Cd3Mg2S3Se2 (Imm2, orthorhombic) | GGA-PBEsol | volume 25.1 Å³ per atom